Calculated properties

1. RuCl2(CO)3 on Si-precovered Ru(0001) (12.6 Si/nm²), simulation cell of 1.59 nm² in the surface plane: optB88-vdW//rev-vdW-DF2 (remark: the same calculation in rev-vdW-DF2 missed its lab check on clean surfaces; the surface itself rearranges; an adsorbed state may be short-lived; it may split as it lands; the layer has a lower arrangement that the search missed; the search may have missed a lower arrangement of the layer) adsorption energy (negative if bound) -3.13 eV